1. orthorhombic InZr [Pnma]: GGA-PBEsol density 7.579 g/cm³, average nearest-neighbour interatomic distance 2.857 angstrom, a-axis lattice constant 7.631 angstrom, unit-cell edge length b 4.116 angstrom, cell parameter along the c axis 5.749 angstrom, avg. distance from Zr to its 7 NNs 3.019 angstrom
2. Mn2Al2SiGe [P4mm], 1 + 1 superlattice: GGA-PBEsol density 5.226 g/cm³, average nearest-neighbour interatomic distance 2.454 angstrom, a-axis lattice constant 3.818 angstrom, cell parameter along the c axis 5.766 angstrom, avg. distance from Ge to its 9 NNs 2.582 angstrom, avg. distance from Si to its 9 NNs 2.555 angstrom
3. monoclinic Cd4S3Se3Zn2 [Pc], 2 + 2 superlattice: GGA-PBEsol density 5.171 g/cm³, average nearest-neighbour interatomic distance 2.456 angstrom, a-axis lattice constant 10.11 angstrom, unit-cell edge length b 8.194 angstrom, cell parameter along the c axis 7.079 angstrom, lattice angle β of the conventional cell 90.04 °
4. monoclinic Al3AsP2 [Cm]: GGA-PBEsol density 2.837 g/cm³, average nearest-neighbour interatomic distance 2.382 angstrom, a-axis lattice constant 20.31 angstrom, unit-cell edge length b 3.912 angstrom, cell parameter along the c axis 6.419 angstrom, lattice angle β of the conventional cell 90.00 °
5. CoRhNi2Cu2 [Pmm2], 1 + 1 superlattice: GGA-PBEsol density 9.920 g/cm³, average nearest-neighbour interatomic distance 2.461 angstrom, a-axis lattice constant 2.543 angstrom, unit-cell edge length b 3.510 angstrom, cell parameter along the c axis 7.622 angstrom, avg. distance from Co to its 12 NNs 2.490 angstrom
6. tetragonal AlGaIn2P4 [P-4m2], 2 + 2 superlattice: GGA-PBEsol density 4.125 g/cm³, average nearest-neighbour interatomic distance 2.417 angstrom, a-axis lattice constant 3.998 angstrom, cell parameter along the c axis 22.68 angstrom, avg. distance from Ga to its 4 NNs 2.384 angstrom, avg. distance from Al to its 4 NNs 2.381 angstrom
7. MoWRe6 [P-6m2], 1 + 1 superlattice: GGA-PBEsol density 19.54 g/cm³, average nearest-neighbour interatomic distance 2.724 angstrom, a-axis lattice constant 2.757 angstrom, cell parameter along the c axis 18.04 angstrom, avg. distance from Mo to its 12 NNs 2.774 angstrom, avg. distance from W to its 12 NNs 2.788 angstrom
8. HfZrGeSiO8 [P2], 2 + 2 superlattice: r²SCAN density 6.850 g/cm³, average nearest-neighbour interatomic distance 1.783 angstrom, a-axis lattice constant 4.795 angstrom, unit-cell edge length b 10.51 angstrom, cell parameter along the c axis 4.796 angstrom, lattice angle β of the conventional cell 90.00 °
9. tetragonal Ag2CuLiTi4 [P4mm], 1 + 1 superlattice: GGA-PBE density 5.926 g/cm³, average nearest-neighbour interatomic distance 2.759 angstrom, a-axis lattice constant 2.896 angstrom, cell parameter along the c axis 15.96 angstrom, avg. distance from Cu to its 14 NNs 2.934 angstrom, avg. distance from Li to its 14 NNs 3.104 angstrom
10. trigonal CeCu2LaSn2 [P-3m1], 1 + 1 superlattice: GGA-PBEsol density 7.700 g/cm³, average nearest-neighbour interatomic distance 2.820 angstrom, a-axis lattice constant 4.523 angstrom, cell parameter along the c axis 7.832 angstrom, avg. distance from La to its 12 NNs 3.359 angstrom, avg. distance from Ce to its 12 NNs 3.174 angstrom
11. hexagonal Ge4LaY [P6/mmm], 2 + 2 superlattice: r²SCAN density 6.265 g/cm³, average nearest-neighbour interatomic distance 2.780 angstrom, a-axis lattice constant 4.395 angstrom, cell parameter along the c axis 16.42 angstrom, avg. distance from La to its 12 NNs 3.326 angstrom, avg. distance from Y to its 12 NNs 3.203 angstrom
12. orthorhombic ordered Cd0.5Hg0.5S [Pca21], 2 + 2 superlattice: r²SCAN density 6.063 g/cm³, average nearest-neighbour interatomic distance 2.552 angstrom, a-axis lattice constant 7.249 angstrom, unit-cell edge length b 8.356 angstrom, cell parameter along the c axis 6.821 angstrom, avg. distance from Cd to its 4 NNs 2.549 angstrom
13. orthorhombic NiPtZn2 [Pmmm]: GGA-PBE density 11.90 g/cm³, average nearest-neighbour interatomic distance 2.595 angstrom, a-axis lattice constant 2.816 angstrom, unit-cell edge length b 3.424 angstrom, cell parameter along the c axis 5.563 angstrom, avg. distance from Pt to its 12 NNs 2.708 angstrom
14. SnCdSeS [R-3m], 4 + 4 superlattice: GGA-PBEsol density 6.150 g/cm³, average nearest-neighbour interatomic distance 2.813 angstrom, a-axis lattice constant 4.052 angstrom, cell parameter along the c axis 77.98 angstrom, avg. distance from S to its 6 NNs 2.812 angstrom, avg. distance from Se to its 6 NNs 2.888 angstrom
15. rhombohedral Cl6KTeTl [R-3m], 2 + 2 superlattice: DFT-LDA density 4.210 g/cm³, average nearest-neighbour interatomic distance 2.712 angstrom, a-axis lattice constant 6.879 angstrom, cell parameter along the c axis 33.72 angstrom, avg. distance from Tl to its 12 NNs 3.441 angstrom, avg. distance from K to its 12 NNs 3.441 angstrom
16. tetragonal AlGaLa2O6 [P4/mmm], 1 + 1 superlattice: GGA-PBEsol density 7.012 g/cm³, average nearest-neighbour interatomic distance 2.049 angstrom, a-axis lattice constant 3.819 angstrom, cell parameter along the c axis 7.640 angstrom, avg. distance from Al to its 6 NNs 1.892 angstrom, avg. distance from Ga to its 6 NNs 1.927 angstrom
17. MgZnSi2S6 [P1], 1 + 1 superlattice: GGA-PBEsol density 2.635 g/cm³, average nearest-neighbour interatomic distance 2.149 angstrom, a-axis lattice constant 6.060 angstrom, unit-cell edge length b 6.231 angstrom, cell parameter along the c axis 6.503 angstrom, avg. distance from Zn to its 4 NNs 2.342 angstrom
18. monoclinic PbSeSnTe [P21/m], 2 + 2 superlattice: GGA-PBEsol density 7.453 g/cm³, average nearest-neighbour interatomic distance 3.031 angstrom, a-axis lattice constant 8.738 angstrom, unit-cell edge length b 4.372 angstrom, cell parameter along the c axis 12.42 angstrom, lattice angle β of the conventional cell 90.07 °
19. MnFeCo2Pt2Ni2 [P4/mmm], 2 + 2 superlattice: GGA-PBE density 12.14 g/cm³, average nearest-neighbour interatomic distance 2.523 angstrom, a-axis lattice constant 3.776 angstrom, cell parameter along the c axis 14.12 angstrom, avg. distance from Fe to its 12 NNs 2.602 angstrom, avg. distance from Mn to its 12 NNs 2.628 angstrom
20. orthorhombic BrClCsISn [Pmmm], 2 + 2 superlattice: GGA-PBEsol density 4.269 g/cm³, average nearest-neighbour interatomic distance 3.101 angstrom, a-axis lattice constant 4.388 angstrom, unit-cell edge length b 8.032 angstrom, cell parameter along the c axis 21.80 angstrom, avg. distance from I to its 2 NNs 3.120 angstrom
21. rhombohedral InN4ScY2 [R-3m], 1 + 1 superlattice: DFT-LDA density 6.417 g/cm³, average nearest-neighbour interatomic distance 2.317 angstrom, a-axis lattice constant 3.327 angstrom, cell parameter along the c axis 31.88 angstrom, avg. distance from Sc to its 6 NNs 2.291 angstrom, avg. distance from In to its 6 NNs 2.327 angstrom
22. trigonal ordered Hf0.5Zr0.5S2 [P-3m1], 1 + 1 superlattice: PBE+D3(BJ) density 5.088 g/cm³, average nearest-neighbour interatomic distance 2.546 angstrom, a-axis lattice constant 3.616 angstrom, cell parameter along the c axis 11.47 angstrom, avg. distance from Zr to its 6 NNs 2.553 angstrom, avg. distance from Hf to its 6 NNs 2.540 angstrom
23. HfZrTi2N4 [Cm], 1 + 1 superlattice: r²SCAN density 8.122 g/cm³, average nearest-neighbour interatomic distance 2.150 angstrom, a-axis lattice constant 10.34 angstrom, unit-cell edge length b 3.119 angstrom, cell parameter along the c axis 5.425 angstrom, lattice angle β of the conventional cell 99.91 °
24. rhombohedral Br3Cl3Cs2Pb2 [R-3m], 1 + 1 superlattice: GGA-PBEsol density 4.511 g/cm³, average nearest-neighbour interatomic distance 3.095 angstrom, a-axis lattice constant 8.116 angstrom, cell parameter along the c axis 19.87 angstrom, avg. distance from Cl to its 2 NNs 2.806 angstrom, avg. distance from Br to its 2 NNs 2.935 angstrom
25. orthorhombic AgLi2Mg [Pmmm], 3 + 3 superlattice: GGA-PBE density 3.355 g/cm³, average nearest-neighbour interatomic distance 2.832 angstrom, a-axis lattice constant 3.930 angstrom, unit-cell edge length b 4.278 angstrom, cell parameter along the c axis 12.90 angstrom, avg. distance from Mg to its 8 NNs 2.943 angstrom
26. trigonal ordered Al0.5Ga0.5N [P3m1], 3 + 3 superlattice: GGA-PBE density 4.625 g/cm³, average nearest-neighbour interatomic distance 1.926 angstrom, a-axis lattice constant 3.173 angstrom, cell parameter along the c axis 15.41 angstrom, avg. distance from Ga to its 4 NNs 1.956 angstrom, avg. distance from Al to its 4 NNs 1.919 angstrom
27. MnSTe [P2/m]: rev-vdW-DF2 density 5.678 g/cm³, average nearest-neighbour interatomic distance 2.430 angstrom, a-axis lattice constant 6.086 angstrom, unit-cell edge length b 3.394 angstrom, cell parameter along the c axis 6.100 angstrom, lattice angle β of the conventional cell 95.10 °
28. tetragonal Fe2NiPt [P4/mmm]: GGA-PBEsol density 12.49 g/cm³, average nearest-neighbour interatomic distance 2.571 angstrom, a-axis lattice constant 3.635 angstrom, cell parameter along the c axis 3.676 angstrom, avg. distance from Pt to its 12 NNs 2.580 angstrom
29. orthorhombic ordered Hf0.5Ti0.5Si [Pmc21], 3 + 3 superlattice: r²SCAN density 7.379 g/cm³, average nearest-neighbour interatomic distance 2.517 angstrom, a-axis lattice constant 11.08 angstrom, unit-cell edge length b 5.125 angstrom, cell parameter along the c axis 6.715 angstrom, avg. distance from Ti to its 7 NNs 2.666 angstrom
30. orthorhombic CsHfLaO6Zr [Amm2], 2 + 2 superlattice: GGA-PBE density 7.129 g/cm³, average nearest-neighbour interatomic distance 2.211 angstrom, a-axis lattice constant 16.77 angstrom, unit-cell edge length b 5.927 angstrom, cell parameter along the c axis 5.978 angstrom, avg. distance from Zr to its 6 NNs 2.122 angstrom
31. trigonal Co4FeMnNi2 [P3m1], 2 + 2 superlattice: GGA-PBEsol density 9.266 g/cm³, average nearest-neighbour interatomic distance 2.419 angstrom, a-axis lattice constant 2.453 angstrom, cell parameter along the c axis 31.90 angstrom, avg. distance from Fe to its 12 NNs 2.473 angstrom, avg. distance from Mn to its 12 NNs 2.431 angstrom
32. trigonal CdMgO4Zn2 [P3m1], 3 + 3 superlattice: GGA-PBEsol density 5.348 g/cm³, average nearest-neighbour interatomic distance 1.993 angstrom, a-axis lattice constant 3.316 angstrom, cell parameter along the c axis 32.42 angstrom, avg. distance from Cd to its 4 NNs 2.164 angstrom, avg. distance from Mg to its 4 NNs 1.987 angstrom